formula	symmetry	case	method	computed band gap [eV]
Sc2F3Br3	R3, No. 146	isolated sheet, 2 layers thick	PBE0+D3(BJ)	4.33